Formula	System	Functional	Remark	Decadic logarithm of the 200 °C rate coefficient in s⁻¹	Decadic logarithm of the 300 °C rate coefficient in s⁻¹	Decadic logarithm of the 400 °C rate coefficient in s⁻¹
inward diffusion of O at the Ru(0001) surface	the most weakly bound atom of an adsorbed layer of 10.5 O atoms/nm² (6 per cell), with the others left on the surface, from its most stable site up to 2.15 Å deep to that 2.15 to 4.3 Å deep	RPBE + harmonic transition-state theory on rescaled rev-vdW-DF2 geometries and vibrations	not checked against measurements	-8.1	-4.4	-1.8